Li₂SrBr₄ in Imma, orthorhombic was studied in r²SCAN+U ΔSCF, where its Eu²⁺ Stokes shift equals 0.36 eV.